{"compound": "cubic Al", "space_group": "Fm-3m", "system": "freestanding 0.8 nm thick membrane with (100) surface orientation, made, 4-atomic-layer-thick film", "method": "PBEsol on rescaled r²SCAN geometries", "remark": "not checked against measurements", "excess energy over the bulk crystal (0 K) [eV/atom]": 0.277, "excess energy per nominal surface area (0 K) [J/m²]": 1.10}
{"compound": "hexagonal MoP", "space_group": "P-6m2", "system": "freestanding 0.56 nm thick membrane with (10-10) surface orientation, made, thickness: 4 atomic layers, surfaces: nonequivalent, top termination: P", "method": "RPBE on rescaled r²SCAN geometries", "remark": "not checked against measurements", "excess energy over the bulk crystal (0 K) [eV/atom]": 0.615, "excess energy per nominal surface area (0 K) [J/m²]": 1.89}